First-principles data

compound & case & theory & remark & transition level below conduction band (+2/0) [eV] & transition level below conduction band (+2/0, after any downhill hop at each charge) [eV] \\
\hline
V_O–2H complex in low-density a-InGaZnO4 (4.75 g/cm³) & site average & r2SCAN meta-GGA & a learned potential made the glass; not checked against measurements; the RPA puts such levels lower in energy & -0.34 & -0.28 \\